With LAK, we obtain for BaCoNiSb2 (space group I-4m2) (remark: doubtful: it includes the strain energy of another functional's geometry) a formation energy of -0.4 eV/atom. Calculations on YScGe2O7 (space group C2) (biaxially strained by -2.4% in the (001) plane) with MACE-MPA-0 (machine-learned potential) yield an energy relative to the unstrained cell of 9.218 meV/atom and a mean in-plane stress, positive in tension of -4.629 GPa. Calculations on CsRb3K2As2 (space group P3m1) with HISS yield a volume of 42 Å³/atom. Calculations on Y2Ir3Zn (space group R-3m) with r2SCAN+SOC yield a formation energy of -0.8 eV/atom. With MACE-MPA-0+D3(BJ) (machine-learned potential), we obtain for Hf2TiS6 (space group P-3m1) (biaxially strained by -1% in the (0001) plane) an energy relative to the unstrained cell of 2.361 meV/atom and a mean in-plane stress, positive in tension of -1.874 GPa. With DFT-r2SCAN, we obtain for GaAl4N5 (space group I4/m) (+0.5% uniaxial strain along [001]) a calculated band gap of 4.1 eV. Calculations on ordered Si0.1Ge0.9 (space group Cm) with DFT-PBEsol yield a formation energy of 0.0 eV/atom. With DFT-HSE06, we obtain for PdP2S6 (space group Pmna) a hole mass (harmonic mean over directions) of 0.903 m_e.